DFT results

ωB97M-V//ωB97X-D3(BJ) run on reactant-side complex along the gas-phase abstraction path from NbCl5 + SiCl3 to NbCl4 + SiCl4, in the doublet electronic state (remark: not checked against measurements) finished: relative enthalpy at 298 K (vs. separated reactants) = -17.0 kJ/mol
PW6B95-D3(BJ)//ωB97X-D3(BJ) run on reactant complex of the gas-phase ligand exchange SiH(N(CH3)2)3 + Al(CH3)3 → Si(CH3)(N(CH3)2)3 + AlH(CH3)2, multiplicity = 1 (remark: not checked against measurements) finished: relative enthalpy at 298 K (vs. separated reactants) = -85.0 kJ/mol
PW6B95-D3(BJ)//ωB97X-D3(BJ) run on the product complex of the gas-phase protolysis Cu(iPr-amd) + CH3OH → Cu(CH3O) + HiPr-amd, singlet; HiPr-amd: N,N'-diisopropylacetamidine, iPr-amd: N,N'-diisopropylacetamidinate (remark: not checked against measurements) finished: relative enthalpy at 298 K (vs. separated reactants) = -134.2 kJ/mol
PW6B95-D3(BJ)//ωB97X-D3(BJ) run on an intermediate of the gas-phase ligand exchange MoO2I2 + Al(CH3)2Cl → MoO2ClI + Al(CH3)2I, singlet, with both the old and the new bonds (remark: not checked against measurements) finished: relative enthalpy at 298 K (vs. separated reactants) = -42.2 kJ/mol
ωB97M-V//ωB97X-D3(BJ) run on reactant complex of the gas-phase reaction HfCpCl3 + cyclo[NHSiH2NHSiH2] → Hf(NHSiH2NHSiH2Cl)CpCl2, singlet; second reactant: a molecular model of a silazane ring of two Si; surface modeled: silicon nitride (remark: not checked against measurements; a structure keeps a stray imaginary mode) finished: relative enthalpy at 298 K (vs. separated reactants) = -64.5 kJ/mol
ωB97M-V//ωB97X-D3(BJ) run on the reactant complex of the gas-phase ligand exchange InF3 + Si2H6 → InHF2 + SiH3SiH2F, singlet (remark: not checked against measurements) finished: relative enthalpy at 298 K (vs. separated reactants) = -39.7 kJ/mol
PBE0-D3(BJ)//ωB97X-D3(BJ) run on reactant complex of the gas-phase abstraction CuI + CH3 → Cu + CH3I, in the doublet electronic state (remark: not checked against measurements) finished: relative enthalpy at 298 K (vs. separated reactants) = -114.0 kJ/mol
ωB97M-V//ωB97X-D3(BJ) run on intermediate of the gas-phase ligand exchange Hf(N(CH3)2)4 + BH3 → HfH(N(CH3)2)3 + BH2N(CH3)2, S = 0, new bonds formed and old bonds not yet broken (remark: not checked against measurements) finished: relative enthalpy at 298 K (vs. separated reactants) = -213.2 kJ/mol
PW6B95-D3(BJ)//ωB97X-D3(BJ) run on the product complex of the gas-phase protolysis Ir(Me-amd)(CO)2 + N2H4 → Ir(NH2NH)(CO)2 + HMe-amd, singlet; HMe-amd: N,N'-dimethylacetamidine, Me-amd: N,N'-dimethylacetamidinate (remark: not checked against measurements) finished: relative enthalpy at 298 K (vs. separated reactants) = -18.2 kJ/mol
ωB97M-V//ωB97X-D3(BJ) run on the reactant complex of the gas-phase silylation ScCl3 + SiHCl3 → Sc(SiCl3)Cl2 + HCl, singlet (remark: not checked against measurements) finished: relative enthalpy at 298 K (vs. separated reactants) = -58.8 kJ/mol
PW6B95-D3(BJ)//ωB97X-D3(BJ) run on pre-reactive complex for gas-phase ligand exchange between IrCl3 and Si2H6 to form IrHCl2 and SiH3SiH2Cl, in the S = 1 spin state (remark: not checked against measurements; a run didn't converge; strong spin-orbit coupling is left out) finished: relative enthalpy at 298 K (vs. separated reactants) = -128.7 kJ/mol
r2SCAN-D4//ωB97X-D3(BJ) run on the product complex of the gas-phase silylation MoO2(acac)2 + Si2H6 → MoO2(SiH3)(acac) + SiH3OC(CH3)(CHC(CH3)(O)), singlet; acac: acetylacetonate (remark: not checked against measurements) finished: relative enthalpy at 298 K (vs. separated reactants) = 33.4 kJ/mol
ωB97M-V//ωB97X-D3(BJ) run on reactant complex of the gas-phase reaction NH3 + Si(OH)3(Si(OH)3) → SiH(OH)3 + Si(OH)3(NH2), singlet; second reactant: a molecular model of an oxygen vacancy, which is an Si-Si bond; surface modeled: silica (remark: not checked against measurements) finished: relative enthalpy at 298 K (vs. separated reactants) = -40.1 kJ/mol
r2SCAN-D4//ωB97X-D3(BJ) run on reactant complex of the gas-phase abstraction Co(tmeda)Cl2 + H → Co(tmeda)Cl + HCl, triplet; tmeda: tetramethylethylenediamine (remark: not checked against measurements) finished: relative enthalpy at 298 K (vs. separated reactants) = -122.2 kJ/mol
PBE0-D3(BJ)//ωB97X-D3(BJ) run on product complex for the gas-phase ligand-exchange reaction TaBr5 + Al(CH3)2Cl → TaBr4Cl + Al(CH3)2Br, multiplicity = 1 (remark: not checked against measurements) finished: relative enthalpy at 298 K (vs. separated reactants) = -95.1 kJ/mol
PBE0-D3(BJ)//ωB97X-D3(BJ) run on pre-reactive complex for gas-phase ligand exchange between MoO2Cl2 and Al(C2H5)3 to form MoO2(C2H5)Cl and Al(C2H5)2Cl, multiplicity = 1 (remark: not checked against measurements) finished: relative enthalpy at 298 K (vs. separated reactants) = -54.4 kJ/mol